First-principles data

We ran DD-r2SCAN on the H–N complex (Hᵢ–N(O)) in monoclinic zirconia (most stable configuration of each charge state) (remark: not checked against measurements) and found that its lowest principal value of the elastic dipole (positive if it expands the crystal) (charge 0) is -1.5 eV, its middle principal value of the elastic dipole (positive if it expands the crystal) (charge 0) is 2.0 eV and its highest principal value of the elastic dipole (positive if it expands the crystal) (charge 0) is 6.5 eV.
We ran PBEsol on the vacancy–Si complex (V(Ga)–Si(Ga)) in wurtzite gallium nitride (ground-state configuration along the migration path) (remark: a rival form or path lies close; not checked against measurements) and found that its lowest principal value of the elastic dipole (positive if it expands the crystal) (charge -2, Fermi level at the valence band top) is -5.5 eV, its middle principal value of the elastic dipole (positive if it expands the crystal) (charge -2, Fermi level at the valence band top) is -5.3 eV and its highest principal value of the elastic dipole (positive if it expands the crystal) (charge -2, Fermi level at the valence band top) is 0.7 eV.
When the vacancy–F complex (V(Si)–F(C)) in 4H-silicon carbide (most stable configuration of each charge state) is calculated with HSE06 (remark: not checked against measurements), the lowest principal value of the elastic dipole (positive if it expands the crystal) (charge 0) is 0.9 eV, the middle principal value of the elastic dipole (positive if it expands the crystal) (charge 0) is 6.4 eV and the highest principal value of the elastic dipole (positive if it expands the crystal) (charge 0) is 8.2 eV.
We ran r2SCAN on a Ta interstitial in α-germanium (ground-state configuration along the migration path) (remark: this method missed its lab check) and found that its lowest principal value of the elastic dipole (positive if it expands the crystal) (charge +1, Fermi level at the valence band top) is 6.2 eV, its middle principal value of the elastic dipole (positive if it expands the crystal) (charge +1, Fermi level at the valence band top) is 7.7 eV and its highest principal value of the elastic dipole (positive if it expands the crystal) (charge +1, Fermi level at the valence band top) is 7.7 eV.